Computed values

| Crystal | Space group | Case | Functional | Remark | Nearest-neighbour N–F distance, charge state +4 [Å] | off-centre displacement of the N atom at charge +4 [Å] | Nearest-neighbour N–F distance, charge state +3 [Å] | off-centre displacement of the N atom at charge +3 [Å] | Nearest-neighbour N–Al distance, charge state +1 [Å] | off-centre displacement of the N atom at charge +1 [Å] |
|---|---|---|---|---|---|---|---|---|---|---|
| alpha-aluminum fluoride | R-3c | N on the F site (N<sub>F</sub>) | DD-RSH-CAM | this charge state isn't settled | 1.20 | 1.35 | 1.30 | 1.27 | 2.26 | 0.63 |